Computed values

compound & case & functional & remark & E$_B$(Ru 3d5/2) (E$_F$ = 0, calibrated to one experimental line) [eV] & Ru 3d5/2 chemical shift referenced to the substrate's own Ru 3d5/2 line [eV] \\
\hline
(2×2)-O/Ru(0001) (0.25 ML, hcp hollow) & surface Ru atom (bonded to 9 Ru, and to O of the adsorbate; 1.2 Å below the adsorbate-free surface's top heavy atom) beside intact adsorbed tBuOH, θ = 0.99 nm⁻² & RPBE ΔSCF on r2SCAN+rVV10 geometries & its lab check passed, but had no case like this & 279.70 & -0.30 \\